DFT results

GGA-PBEsol gives PbO [Fm-3m] (on the lattice of BaO) a bulk elastic modulus of 37 GPa. As measured, unstrained PbO (massicot (β-PbO), Pbcm) has a bulk modulus of 23 GPa (298 K, isothermal).

PET-OMat-S (machine-learned potential) gives FeCoNi6 [P4/mmm] a bulk elastic modulus of 173 GPa.